Experiment gives unstrained Nb2O5 (B, C2/c) a refractive index of 2.64 (at 632.8 nm). Calculations on Nb2O5 (Pbam, no. 55) (+1% [010] uniaxial strain, lateral dimensions fixed) with r2SCAN yield a frequency of the lowest Γ-point optical mode (negative values denote imaginary frequencies) of 37.21 cm⁻¹, a mean electronic dielectric constant ε_∞ of 4.046 and a long-wavelength index of refraction (isotropic average) of 2.011.
With PBE, we obtain for In (Im-3m) (remark: doubtful) a relative energy vs. the Pm-3m polymorph of -74.33 meV per atom.